Compound  Case  Method  Remark  Ga 2p core-level binding energy shift relative to the Ga average in the defect-free film [eV]
a-InGaZnO4 cooled at a rate of 270 × 10¹² K/s  Ga atom (neighbours O at 1.83, 1.86, 1.86 and 1.88 Å; nearest metal Zn at 3.03 Å), defect-free, melt-quenched sample 2  HSE06 ΔSCF on r2SCAN geometries  not checked against measurements; a learned potential made the glass  0.20